| crystal | space group | system | method | remark | result |
|---|---|---|---|---|---|
| the reaction Ru(Me-amd)2(CO)2* → Ru(Me-amd)(CO)2* + Me-amd* on Ru(0001) precovered with 1.3 Me-amd per nm² | - | 1.59 nm² cell, Me-amd: N,N'-dimethylacetamidinate | harmonic transition-state theory on RPBE//rev-vdW-DF2 | the search may have missed a lower arrangement of the layer; may be too fast, as any rise to the separated fragments isn't counted | decadic logarithm of the forward rate coefficient in s⁻¹ at 200 °C 10.1; decadic logarithm of the forward rate coefficient in s⁻¹ at 300 °C 10.6; decadic logarithm of the forward rate coefficient in s⁻¹ at 400 °C 11.0; decadic logarithm of the reactive sticking coefficient at 300 °C in the absence of blocking by the layer -14.2 |
| Si dangling bond back-bonded to three Si atoms near the HfSiO$_4$/Si(001) interface | - | 0.6 Å into the Si from interface 1, the upper (001) face of Si against HfSiO4, total charge 0, reaction: among the atoms of Si• + HCl, a step that breaks Cl-H and forms Si-H | r2SCAN | one path at one site in one model; a more direct path may be much lower; only H's modes are counted; not checked against measurements | zero-point energy contribution to the forward reaction barrier for hydrogen (¹H) -0.076 eV; zero-point energy correction to the forward activation energy, with deuterium -0.054 eV; zero-point energy correction to the reverse barrier for hydrogen -0.106 eV; zero-point energy correction to the reverse barrier for deuterium -0.075 eV; zero-point energy of the products minus that of the reactants, with hydrogen 0.030 eV; change in reaction energy due to zero-point energy, deuterated 0.021 eV |
| initially bare ZrN(100), after adsorbing 7.2 Cl per nm² | - | reaction 1/2 Cl2(g) → Cl(surface), 0.84 nm² cell | r²SCAN+rVV10 | not checked against measurements | mean differential reaction energy over the range from zero to this coverage -3.09 eV; coverage-averaged reaction energy, 4.8 nm⁻² → this coverage -2.68 eV |
| polar o-HfO$_2$ with 6.25% of the cations replaced by Gd and 1.56% of the O sites left vacant as compensation | - | (001) film at +2% biaxial strain, one quasi-random Hf30Gd2O63 cell, lowest unconstrained path found for polarization reversal in 32 formula units | LDA | not checked against measurements; the path passes a structure below both polar states; its saddle is one of uniform reversal | ΔE$_{sw}$ (switching barrier) 15.3 meV per formula unit |
| [MoO$_3$(C$_6$H$_5$O$_3$)(H$_2$O)]- (solvent: water) | - | distorted octahedral, singlet, ligand bound by 1 carbonyl O and 1 phenolic O; ligand, in any protonation state: maltolate | B3LYP-D4/C-PCM with no outer waters | - | max. harmonic vib. freq. 3835 1/cm |
| initially bare Rh(111), after adsorbing 12.1 N per nm² | - | reaction NH3(g) → N(surface) + 3/2 H2(g), 0.75 nm² cell | rev-vdW-DF2//r²SCAN+rVV10 | r2SCAN+rVV10 missed its lab check; a rebuilt layer, which a real surface needn't reach; r2SCAN+rVV10's magnetism here may be an artefact | mean differential reaction energy over the range from zero to this coverage 1.17 eV |
| amorphous multicomponent oxide with In, Ga and Zn cations in a mole ratio of 1:3:2 | - | Zn atom (bonded to 5 O at 1.93 to 2.23 Å), defect-free, quenched sample 6 | LAK on r²SCAN geometries | such values missed their lab check; a learned potential made the glass | ⁶⁷Zn quadrupole coupling constant (C_Q) -22.4 MHz |
| non-crystalline In-Zn oxide of metal composition In:Zn = 2:1 | - | O atom (bonded to 3 In and 1 Zn; 3.39 Å from the defect) at interstitial H (charge -1; as a hydroxyl; nearest metals In at 2.5 Å, Zn at 2.5 Å, In at 2.6 Å, In at 2.7 Å and In at 3.0 Å) | LAK on r²SCAN geometries | such values missed their lab check; a learned potential made the glass; it may ionize in a larger cell; metals trap two of the electrons, and in HSE06 such forms are almost never as stable as charge +1 | ¹⁷O QCC (C_Q) -1.72 MHz |
| non-crystalline In-Ga oxide of metal composition In:Ga = 2:1 | - | O atom (bonded to 3 In and 1 Ga at 2.00 to 2.21 Å), defect-free, quenched sample 7 | LAK on r²SCAN geometries | such values missed their lab check; a learned potential made the glass | ¹⁷O QCC (C_Q) -2.57 MHz |
| the gas-phase ligand exchange Ni(acac)2 + SiH3N(CH3)2 → Ni(N(CH3)2)(acac) + SiH3OC(CH3)(CHC(CH3)(O)) | - | acac: acetylacetonate | transition-state theory with Eckart tunneling on ωB97M-V//ωB97X-D3(BJ) | not checked against measurements; a ground state's spin is unsure; a far lower saddle may exist | log₁₀[k$_∞$(100 °C)/(cm³ molec⁻¹ s⁻¹)] -26.3; log₁₀[k$_∞$(200 °C)/(cm³ molec⁻¹ s⁻¹)] -22.8; log₁₀[k$_∞$(300 °C)/(cm³ molec⁻¹ s⁻¹)] -21.5; log₁₀[k$_∞$(400 °C)/(cm³ molec⁻¹ s⁻¹)] -20.8 |
| polar-oriented GaN with Si$_3$N$_4$ overlayers | - | N atom (bonded to 3 Si at 1.72 to 1.73 Å; 2.8 Å from the defect's centre; 3.5 Å into the amorphous Si3N4 from the interface at the Ga face (0001) of GaN) at an N vacancy (charge +3; 5.1 Å into the amorphous Si3N4 from the interface at the Ga face (0001) of GaN) in a stack | PBEsol ΔSCF on HSE06 geometries | atoms' shifts narrowly missed their lab check; one small model of the interface; includes a wider rearrangement of the stack; a lower structure may be missing | XPS binding-energy shift of N 1s from the same atom's defect-free value 1.04 eV; N 1s core-level shift in the initial-state approximation, with respect to the same atom in the absence of the defect 1.14 eV; screening part of the defect-induced N 1s core-level shift (same atom, with vs. without the defect) -0.10 eV |
| gaseous NiH(iPr-amd) | - | name: (N,N'-diisopropylacetamidinato)hydridonickel | G0W0@ωB97X-D3(BJ)//ωB97X-D3(BJ) | not checked against measurements | ionisation energy of occupied level 31, counted from the highest, degenerate levels grouped 13.9 eV; ionisation energy of occupied level 32, counted from the highest, degenerate levels grouped 14.3 eV; ionisation energy of occupied level 33, counted from the highest, degenerate levels grouped 14.4 eV; ionisation energy of occupied level 34, counted from the highest, degenerate levels grouped 14.6 eV; ionisation energy of occupied level 35, counted from the highest, degenerate levels grouped 14.7 eV; ionisation energy of occupied level 36, counted from the highest, degenerate levels grouped 15.1 eV |
| AlN | - | (Ca$_{\mathrm{Al}}$ + Li$_{\mathrm{Al}}$) complex, charge 0, spin 1/2, about C1 symmetry, nucleus: N with 4 Al at 1.88 to 1.90 Å, 3.49 Å from the atom with the most spin | r²SCAN on HSE06 geometries | - | ¹⁴N nuclear quadrupole coupling constant 0.17 MHz; Voronoi spin population of the atom 0.031 electrons |
| single Ca atom on freestanding 1T-PtS$_2$ monolayer with one S vacancy in the top S layer | - | where it lands from above | r²SCAN+rVV10 | this method missed its lab check | out-of-plane position relative to the sheet center plane 2.02 angstrom |
| BN | F-43m | Be on B's site next to Be on B's site, in its lowest form at each charge | HSE06 | the pair may not be bound; not checked against measurements | min eig(P$_{ij}$), elastic dipole tensor, q = -2, E$_F$ − E$_{VBM}$ = 0 (positive for expansion) 13.4 eV; middle principal elastic dipole moment at charge -2, Fermi level at VBM (sign convention: positive expands the crystal) 14.8 eV; highest elastic dipole principal value for the defect with charge -2, Fermi level at the top of the valence band (expansion positive) 15.7 eV |
| regular Si–Si bond with a single additional F atom, near the SiO$_2$/Si-strained Si$_{0.5}$Ge$_{0.5}$(001) interface | - | 1.6 Å into the Si0.5Ge0.5 from interface 1 | HISS | one site in one model; not checked against measurements | energy gain on capture of a free F atom (positive if bound) without change of the charge state +1 5.59 eV; fluorine binding energy referenced to the free atom (Fermi energy at the Si$_{0.5}$Ge$_{0.5}$ valence-band maximum, positive if favourable) 4.29 eV; binding energy relative to an isolated F atom with the Fermi level at midgap of Si$_{0.5}$Ge$_{0.5}$ (positive = bound) 3.80 eV |